Calculated properties

compound	symmetry	system	method	remark	result
the gas-phase reaction CH3CH2CH2N(CH3)CH3 → HN(CH3)2 + CH3CHCH2	-	-	rev-vdW-DF2//PBE0-D3(BJ)	not checked against measurements	reaction enthalpy at 298 K 75.1 kJ/mol
gas-phase dissociative ionization e⁻ + ZrH(NHMe)3 → ZrH(NHMe)2 + NHMe⁺ (rearranged) + 2 e⁻	-	-	B2GP-PLYP-D3(BJ)//ωB97X-D3(BJ)	not checked against measurements	thermochemical threshold energy at 0 K 10.14 eV
(0001) surface of β-Si3N4 bearing 6.0 NH2 and 6.0 NH per square nanometer	-	band of the N-H stretch of hydrogen-bonded NH bonded to two Si (the higher in wavenumber of 2 such; one mode per cell) at the reacting site after the step N-H* + SiH2I2 → N-SiH2I* + HI, supercell cross-section 1.5 nm²	PBEsol	not checked against measurements; the product may have lower forms; rough, from few k-points	infrared intensity (per cell, summed over both in-plane directions) 400 km/mol
single gas-phase pair of neutral Al and Ga atoms	-	lowest electronic state identified	scalar-relativistic r2SCAN	-	energy of the next electron configuration found above the lowest (1.2 Å apart) 0.29 eV; energy of the next electron configuration found above the lowest (1.3 Å apart) 0.55 eV; energy of the next electron configuration found above the lowest (1.4 Å apart) 0.82 eV; energy of the next electron configuration found above the lowest (2.2 Å apart) 0.63 eV
acid hydrolysis of the Si-O bond in SiF3-OB(OH)2 (a borosilicate glass cluster model) with H3O⁺ in aqueous solution	-	explicit solvation by 3 further H2O, 1 mol dm⁻³ etchant, by an associative mechanism	r2SCAN-D4/SMD//B3LYP-D4	this method missed its lab check; probably too high, as the hydronium must stay beside the bond	Gibbs energy of the reactant complex relative to the separated reactants (25 °C) 31.0 kJ/mol; Gibbs energy of the first intermediate relative to the separated reactants (adduct, 25 °C) 36.7 kJ/mol; Gibbs energy of the second transition state relative to the separated reactants (Si-O forms, 25 °C) 64.6 kJ/mol; Gibbs energy of the second intermediate relative to the separated reactants (adduct, 25 °C) 48.4 kJ/mol; Gibbs energy of the third intermediate relative to the separated reactants (adduct, 25 °C) 46.3 kJ/mol; Gibbs energy of the fourth transition state relative to the separated reactants (Si-O breaks and H transfer, 25 °C) 54.4 kJ/mol
regular O atom near the interface of amorphous Al2O3 on ZnO(11-20)	-	2.3 Å into the amorphous Al2O3 from interface 2, total charge +1, reaction: O-H → H on another O, sought towards the channel's middle	HSE06 + transition-state theory with a kT/h prefactor	one path at one site in one model; an end point may not be fully relaxed; not checked against measurements	log10 of the zero-point-corrected forward rate per second (at 125 °C) 6.4; log10 of the zero-point-corrected forward rate per second (at 400 °C) 9.3; log10 of the zero-point-corrected reverse rate per second (at 125 °C) 5.3; log10 of the zero-point-corrected reverse rate per second (at 400 °C) 8.7
gas-phase reaction Si(NMe2)3(NEtMe) → SiH(NMe2)3 + MeN=CHMe	-	-	PBE0-D3(BJ)	not checked against measurements	activation enthalpy at 298 K (one step) 301.7 kJ/mol; activation entropy at 298 K and 1 bar (one step) -14 J/(mol K)
corundum (Al2O3)	-	Sb dopant on an Al site, charge -1, spin 1/2, about C3 symmetry, nucleus: Al with 6 O at 1.85 to 2.00 Å, 4.63 Å from the atom with the most spin, mean of 3 alike	r2SCAN on HSE06 geometries	the isotropic part lacks core polarization	isotropic ²⁷Al hyperfine coupling a 6.10 MHz; axial ²⁷Al hyperfine coupling b (A∥ = a + 2b) 0.56 MHz
H at the Σ5 (001) twist grain boundary in fcc Rh	-	1.38 solute atoms per nm²	r2SCAN	this method missed its lab check	segregation energy from its most stable site in bulk Rh (negative if bound) (most stable site) -0.28 eV
gas-phase dissociative ionization e⁻ + GeMe3F → GeMe3 + F⁺ + 2 e⁻	-	-	B2GP-PLYP-D3(BJ)//ωB97X-D3(BJ)	not checked against measurements	thermochemical threshold energy at 0 K 23.13 eV
gas-phase dissociative ionization e⁻ + SiH2(iBu) → SiH2⁺ + iBu + 2 e⁻	-	-	ωB97M-V//ωB97X-D3(BJ)	not checked against measurements	thermochemical threshold energy at 0 K 11.57 eV
64° asymmetrical (7 -5 10)//(3 -1 22) boundary in C11b-structured MoSi2	-	-	PBEsol + Landauer transport	the same calculation in r2SCAN missed its lab check on pure metals' clean boundaries; sensitive to the cell, as the crystal has few channels	specific resistance 18.5 fΩ m²; mean electron reflection probability (incident from the (7 -5 10) grain) 72.1 %; mean electron reflection probability (incident from the (3 -1 22) grain) 74.0 %; Landauer conductance per area 0.03943 ×10¹⁵ S/m²
the reaction CH2CHCH* → CHCHCH* + H* on Al/Ir-terminated IrAl(110)	-	-	rev-vdW-DF2	-	C-H distance in the transition state (breaking bond) 1.51 Å; magnitude of the transition state's imaginary frequency (rigid slab) 792 cm-1; net Bader charge on the adsorbate in the transition state -0.49 e; zero-point correction to the forward barrier -0.13 eV
interfacial B in the Ru(0001)/β-Si3N4(0001) coincidence-lattice supercell	-	substitutional at the Ru site under greatest compression, 1.58 nm² per solute, 25:3 supercell matching, rotation 30°, in-plane strain in Si3N4 of 2.6% and 2.6%	r2SCAN	not checked against measurements; an idealized interface, with no sites tried inside the Si3N4; the solute relaxes over 1 Å off that site	segregation energy from an interstitial site in bulk Ru (negative if bound) -0.68 eV
Cl-covered Si(001)-2×1 with rebonded SB steps	-	reaction GeH2(g) + Cl* → GeH2Cl* (insertion in a surface bond) at a surface Si atom that is rebonded to a step, periodic surface cell, 4.73 nm²	transition-state theory on rev-vdW-DF2//r2SCAN+rVV10	not checked against measurements	log10 of the rate of crossing the barrier in s⁻¹ (from the gas at 1 Torr, per free site, 400 °C) 1.1; log10 of the rate of crossing the barrier in s⁻¹ (from the gas at 1 Torr, per free site, 600 °C) 1.3; log10 of the rate of crossing the barrier in s⁻¹ (from the gas at 1 Torr, per free site, 800 °C) 1.6; log10 of the rate of crossing the barrier in s⁻¹ (from the gas at 1 Torr, per free site, 1000 °C) 1.7; log10 of the rate constant of crossing the barrier in s⁻¹ (from the adsorbed state, 400 °C) 4.7; log10 of the rate constant of crossing the barrier in s⁻¹ (from the adsorbed state, 600 °C) 6.7
Au	Fm-3m	hop of a single Fe impurity into an adjacent Au vacancy, d = 2.92 Å, Δ(x, y, z) = (0, 0.5, 0.5) in fractional coordinates	RPBE + a wind-force scattering model	the same calculation in r2SCAN missed its lab check; rough, as its electronic state may switch along the path; the functionals differ widely	electron-wind coefficient K, the wind's effective charge times the resistivity (negative if pushed along the electron flow) (current along the jump) -167 μΩ cm
otherwise Cl-terminated Ge(001)-(2×1)	-	reaction PH3(g) → PH2* + H* (dissociative adsorption) at the two atoms of one dimer (bare Ge and bare Ge), periodic surface cell, 2.56 nm²	transition-state theory on HSE06-D3(BJ)//r2SCAN+rVV10 with a ωB97M-V cluster correction	r2SCAN+rVV10 missed its lab check on barriers	log10 of the rate of crossing the barrier in s⁻¹ (from the gas at 1 Torr, per free site, 500 °C) 2.6; log10 of the rate constant of crossing the barrier in s⁻¹ (from the adsorbed state, 300 °C) 0.8; log10 of the rate constant of crossing the barrier in s⁻¹ (from the adsorbed state, 400 °C) 2.5; log10 of the rate constant of crossing the barrier in s⁻¹ (from the adsorbed state, 500 °C) 3.8
hydroxylated m-ZrO2(-111) with 4.5 × 10¹⁴ bridging OH/cm²	-	reaction Mo(PhEt)2 → Mo(PhEt)* + PhEt (Mo(PhEt)2 = bis(ethylbenzene)molybdenum), 1.33 nm² slab cell, gas phase at 10 Pa	transition-state theory on optB88-vdW//r2SCAN+rVV10	r2SCAN+rVV10 missed its lab check on sticking probabilities; a higher saddle may lie on the way; a lower path may exist; an upper limit	log10 of the net rate per site in s⁻¹, ignoring competing reactions (150 °C) -6.8; log10 of the net rate per site in s⁻¹, ignoring competing reactions (250 °C) -5.7; log10 of the net rate per site in s⁻¹, ignoring competing reactions (350 °C) -4.9; log10 of the net rate per site in s⁻¹, ignoring competing reactions (450 °C) -4.4
amorphous oxide of In and Zn in the atomic ratio 1:3	-	O atom (bonded to 1 In and 3 Zn; 3.89 Å from the defect) at an O vacancy holding one H (charge -1; as H on metal; the missing O was bonded to 1 In and 3 Zn; nearest metals Zn at 1.5 Å, Zn at 1.8 Å, In at 2.0 Å, Zn at 2.5 Å and Zn at 3.1 Å)	LAK on r2SCAN geometries	such values missed their lab check; a learned potential made the glass; it may ionize in a larger cell; metals trap two of the electrons, and in HSE06 such forms are almost never as stable as charge +1	quadrupole coupling C_Q of ¹⁷O 2.53 MHz
gas-phase negative ion formation via e⁻ + SiFClI2 → SiFI2⁻ + Cl	-	-	PBE0-D3(BJ)//ωB97X-D3(BJ)	not checked against measurements	thermochemical threshold energy at 0 K 1.43 eV
polar orthorhombic (Pca21) Hf0.5Zr0.5O2 with Ba on 3.12% of the cation sites and compensating vacancies on 1.56% of the O sites	-	(111) film at +2% biaxial strain, one quasi-random Zr16Hf15BaO63 cell	LDA	not checked against measurements	mean static permittivity (at fixed strain) 25.2; static permittivity normal to the film (at fixed strain) 23.7; mean optical permittivity 5.30; static permittivity along the long axis a (at fixed strain) 22.0; static permittivity along b (at fixed strain) 27.0; static permittivity along the polar axis c (at fixed strain) 26.7
bare Cu(111) surface	-	reaction HfCp(NMe2)3 → C11H22HfN3* + H* (by C-H scission; HfCp(NMe2)3 = (cyclopentadienyl)tris(dimethylamido)hafnium) at a full inhibitor layer of hexafluoroacetylacetone (enol) (bound by Hhfac → C5HO2F6* + ½ H2; 2.7 per nm²), less one molecule per cell,, simulation cell cross-section 1.48 nm²	r2SCAN+rVV10	not checked against measurements; a product has no bond to the surface, and might desorb; the inhibitors move aside, over an unknown barrier	reaction energy (from the separated reactants to the adsorbed products) -0.93 eV
non-crystalline InGaZnO4 formed by cooling at 3 kelvin per picosecond	-	Ga atom (bonded to 4 O; to 5 O without the defect; 2.44 Å from the defect) at an O vacancy (charge +2; the missing O was bonded to 1 In and 2 Ga; nearest metals Ga at 2.4 Å, Zn at 2.7 Å, Ga at 2.7 Å, In at 2.8 Å and Zn at 2.8 Å)	r2SCAN	not checked against measurements; a learned potential made the glass; without the cell's charged background, about 0.2 eV higher per unit of positive charge; with the core hole its sign may differ	initial-state Ga 1s binding-energy shift (relative to its element's mean in the defect-free film) 0.47 eV; initial-state Ga 1s binding-energy shift (relative to the same atom without the defect) 0.22 eV
the gas-phase dissociation Mg(iPr)Cl → MgCl + iPr	-	-	PBE0-D3(BJ)//ωB97X-D3(BJ)	not checked against measurements	bond dissociation energy at 0 K 1.98 eV
NH3 adsorbed on Ni/Si-terminated NiSi(111)	-	-	RPBE//rev-vdW-DF2	the same calculation in rev-vdW-DF2 missed its lab check on binding energies	harmonic free energy of adsorption at 10 Pa (200 °C) 0.43 eV; harmonic free energy of adsorption at 10 Pa (300 °C) 0.66 eV; harmonic free energy of adsorption at 10 Pa (400 °C) 0.88 eV
ion-pair channel e⁻ + P(CF3)2(g) → P(CF3)⁺(g, rearranged) + CF3⁻(g) + e⁻	-	-	B2GP-PLYP-D3(BJ)//ωB97X-D3(BJ)	not checked against measurements	thermochemical threshold energy at 0 K 9.19 eV
Si-N bond breaking by H2O (H3PO4-assisted, aqueous, Si3N4 cluster model Si(NH2)3-NH2)	-	3 additional explicit H₂O, etchant at 1 mol L⁻¹, alternative pathway (associative) rather than the lowest found	PBE0-D3(BJ)/SMD//B3LYP-D4	this method missed its lab check; ωB97M-V's Si-N barriers are far below those from measured etch rates	Gibbs energy barrier at 25 °C (largest rise from the reactants or any minimum reached first) 39.1 kJ/mol
cleavage of the TiF3–H bond in gas-phase TiHF3	-	-	B2GP-PLYP-D3(BJ)//ωB97X-D3(BJ)	not checked against measurements	bond dissociation energy at 0 K 2.31 eV
BN	F-43m	C_B at the ISF on the (111) plane, charge state +1	r2SCAN	not checked against measurements	segregation energy (on the site nearest the fault plane, negative if bound, from the side of the polar fault on which the guest's energy is lower) 0.052 eV; segregation energy (on the lowest site near the fault, negative if bound, from the side of the polar fault on which the guest's energy is lower) -0.025 eV
neutral In–Sb bond hydrolysis in In(OH)2(H2O)–SbH2 (InSb cluster model) in water	-	+3 explicit H2O, pure H2O, hydrolysis	PBE0-D3(BJ)/SMD//B3LYP-D4	this method missed its lab check; the metal has fewer neighbors than in many solids, so may react far more easily than its film; the metal may hold too few waters; ωB97M-V's barriers on metals are below measured ones	Gibbs energy barrier at 25 °C (largest rise from the reactants or any minimum reached first) 123.3 kJ/mol; log10 of the Eyring rate per bond in s⁻¹ (25 °C, in pure water) -8.8
HfO2/SiO2 on strained Si0.75Ge0.25(001) lattice-matched in plane to Si	-	O atom (bonded to 2 Si at 1.62 to 1.69 Å with an angle of 140°; 3.4 Å from the defect's centre; 1.0 Å into the amorphous SiO2 from the Si0.75Ge0.25/SiO2 interface at the channel's upper face) at a Si dangling bond (backed by two Si and one Ge) (charge -1; 0.1 Å into the Si0.75Ge0.25 from the Si0.75Ge0.25/SiO2 interface at the channel's upper face) in a stack	PBEsol ΔSCF on HSE06 geometries	atoms' shifts narrowly missed their lab check; one small model of the interface; the alloy is an ordered stand-in	core-level O 1s binding-energy shift (relative to the mean line inside the amorphous SiO2 on the channel's upper face without the defect) -1.11 eV; initial-state part of the O 1s shift (relative to the mean line inside the amorphous SiO2 on the channel's upper face without the defect) -0.38 eV; final-state (screening) part of the O 1s shift (relative to the mean line inside the amorphous SiO2 on the channel's upper face without the defect) -0.73 eV
gaseous Cu(NMe2)2	-	name: bis(dimethylamido)copper	binary-encounter-Bethe (BEB) theory on Hartree-Fock orbitals with an ωB97M-V threshold	not checked against measurements; its ionization threshold is unsure; Hartree-Fock's electronic state may differ from DFT's	total electron-impact ionization cross section at 8 eV 0.434 Å²; total electron-impact ionization cross section at 10 eV 1.11 Å²; total electron-impact ionization cross section at 12 eV 1.86 Å²; total electron-impact ionization cross section at 15 eV 3.40 Å²; total electron-impact ionization cross section at 20 eV 7.05 Å²; total electron-impact ionization cross section at 30 eV 12.7 Å²